Calculated properties

| compound | system | functional | remark | free surface segregation energy of an interstitial solute relative to bulk Cu, solute left in place on cleaving (< 0 when bound) [eV] |
|---|---|---|---|---|
| O-doped Σ3 (112)[1-10] symmetric tilt grain boundary of fcc Cu | one solute per 0.63 nm² of boundary area | r2SCAN | not checked against measurements | -1.97 |